GeHf₂O₆ (No. 21) was studied in SevenNet-l3i5 (machine-learned potential), where its energy of formation equals -2.74 eV per atom.